WNi3 in P63/mmc was studied in DFT-PBEsol, where its heat of formation equals -0.06 eV per atom.

Within DFT (LDA), the neutral gold vacancy (V_Au) in MgAuCu2 in #123 (32-atom cell) is found to have a D(E) averaged from about 0.4 eV below to about 0.4 eV above E<sub>F</sub> of 0.293 states/eV per atom.

The (11-20) surface of MgTi2C in R-3m (4.6 Å film) was studied in DFT-r2SCAN, where its D(E) averaged from about 0.2 eV below to about 0.2 eV above E<sub>F</sub> equals 1.053 states/eV per atom.

Within DFT-PBEsol, a (100) slab of tetragonal MnNi<sub>3</sub> in #139 (7.0 Å thick) is found to have a work function of 4.72 eV.

Within DFT-r2SCAN, tetragonal Y<sub>4</sub>Ni<sub>3</sub>Bi<sub>8</sub> in #115 is found to have a length of lattice vector a of 4.507 Å and a c of 18.81 Å.

Within r²SCAN+D3(BJ), a 2D sheet of monoclinic ScSbS<sub>3</sub> in #11 (1 ML) is found to have a mean distance to the closest neighbouring atom of 2.546 Å, a thickness between the outermost atoms of 6.173 Å, a length of lattice vector a of 3.740 Å and a cell length b of 6.782 Å.

orthorhombic TaTi<sub>4</sub>WRu<sub>6</sub> in #44 was studied in DFT-HSE06, where its calculated E<sub>g</sub> equals 0.00 eV.

Within LAK, a neutral Li-on-W antisite (LiW) in tetragonal FrLiWO<sub>4</sub> in #82 (28 atoms per supercell, pure elements as reference) (remark: doubtful: it includes the strain energy of another functional's geometry) is found to have a formation energy of 13.89 eV.

Within DFT-PBEsol, the (110) surface of V5W4Cr in P4/mmm (8.5 Å film) is found to have a specific surface energy of 3.13 J m⁻².

rhombohedral PdAuIn in #166 was studied in SevenNet-0 (machine-learned potential), where its atomic volume equals 20.4 A^3/atom.

Within DFT-PBEsol, Cd replacing Pd (CdPd) (9-fold site) in orthorhombic Pd<sub>3</sub>Te<sub>2</sub> in #63 (5.56% Cd doping) is found to have a D(E) averaged from about 0.4 eV below to about 0.4 eV above E<sub>F</sub> of 0.505 states/eV per atom.

Within DFT-r2SCAN, Y5Cd in P4/mmm is found to have a length of lattice vector a of 3.625 Å, a c of 14.18 Å, a crystal density of 4.962 g/cm³, a mean distance to the closest neighbouring atom of 3.419 Å and a mean interatomic distance between cadmium and its 8 nearest neighbouring atoms of 3.242 Å.

Within DFT-PBEsol, a neutral O vacancy defect (VO) (4-fold site) in monoclinic Sr<sub>2</sub>HfPtO<sub>6</sub> in #12 (30 atoms per supercell, pure elements as reference) is found to have a formation energy of 3.34 eV.

Al replacing Si (AlSi) (site 2 of 2) in tetragonal LuSi<sub>2</sub>NbO<sub>8</sub> in #82 (substitution level 1/8) was studied in DFT-r2SCAN, where its substitution energy equals 2.07 eV.

Within MS-PBEl, a (100) slab of tetragonal YFe<sub>4</sub>As<sub>2</sub> in #136 (10.7 Å thick) (remark: doubtful) is found to have a work function of 4.42 eV.

Within AM05, a (010) slab of orthorhombic TiAl in #51 (17.4 Å thick) is found to have a D(E) averaged from about 0.2 eV below to about 0.2 eV above E<sub>F</sub> of 1.095 states/eV per atom.

Within TM, tetragonal ScHfTi<sub>2</sub>Sb<sub>2</sub> in #107 (remark: doubtful: it includes the strain energy of another functional's geometry) is found to have a heat of formation of -0.70 eV per atom.

Within TASK, a (001) slab of orthorhombic TlO<sub>4</sub>Cl (11.2 Å thick) is found to have a calculated direct gap E<sub>g</sub>,dir of 6.912 eV.

Bi replacing Ta (BiTa) in γ-Ba<sub>4</sub>Ta<sub>2</sub>O<sub>9</sub> in #176 (substitution level 1/4) was studied in TPSS (remark: doubtful: it includes the strain energy of another functional's geometry), where its substitution energy equals 7.48 eV.

Within DFT-r2SCAN, Pb replacing Sn (PbSn) in tetragonal Ti<sub>2</sub>ZnSn in #123 (substitution level 1/8) is found to have a length of lattice vector a of 4.060 Å, a c of 4.157 Å, a ⟨d<sub>NN</sub>⟩ (dopant site, 12-fold coordination) of 2.924 Å and a relative change in mean atomic volume of 0.497 %.

Within HISS, the (010) surface of LaLu2AlO6 in Pmn21 (11.1 Å film) (remark: doubtful: it includes the strain energy of another functional's geometry) is found to have a specific surface energy of 0.94 J m⁻².

Within TASK, the (010) surface of CsRbIn2O2 in Cm (7.1 Å film) (remark: doubtful: the cells may differ in a second way, such as a distortion that only some of them made, so their differences needn't come from the stated change) is found to have a conduction band minimum below the vacuum level of 1.04 eV.

A neutral C vacancy defect (VC) in hexagonal Mo<sub>5</sub>Ge<sub>3</sub>C in #193 (36 atoms per supercell, pure elements as reference) was studied in MACE-MPA-0 (machine-learned potential), where its formation energy equals -0.11 eV.

A neutral Ga-on-Al antisite (GaAl) (4-fold site) in tetragonal ordered YZn<sub>2</sub>Ga<sub>0.5</sub>Al<sub>1.5</sub> in #115 (30-atom supercell) was studied in DFT-r2SCAN, where its D(E) averaged from about 0.4 eV below to about 0.4 eV above E<sub>F</sub> equals 0.259 states/eV per atom.